With r²SCAN, we obtain for the (1 0 1) facet of YNb2Al4 (I4/mmm, #139) (outermost layer half a plane of Y, subsurface Nb) a mean tensile surface stress (τ11 + τ22)/2 of 1.0 N/m.
Calculations on a substitutional samarium impurity at the strontium site in BaSr2F6 (I4/mmm, #139) (at the allowed chemical potentials that minimize its formation energy) with r²SCAN with HSE06 band edges yield a defect formation energy at the valence band maximum (q = +1) of -7.01 eV, a defect formation energy at the valence band maximum (q = 0) of 0.80 eV and a defect formation energy at the valence band maximum (q = -1) of 9.35 eV.
Calculations on a substitutional nitrogen impurity at the oxygen site in brannerite-type ZnV2O6 (4i site, fractional coordinates 0.35, 0, 0.89, growth regime where this defect forms most readily) with r²SCAN with HSE06 band edges yield a defect formation energy at the valence band maximum (q = +3) of -0.89 eV, a defect formation energy at the valence band maximum (q = +2) of 0.68 eV, a defect formation energy at the valence band maximum (q = 0) of 4.27 eV and a defect formation energy at the valence band maximum (q = -1) of 6.03 eV.
Calculations on the (1 0 0) facet of Ba2MgHfSe5 (Cmc21, #36) (outermost layer Ba2MgHfSe5, subsurface Ba2MgHfSe5, from the bulk band edges) with HSE06 yield a CBM depth below vacuum of 3.56 eV.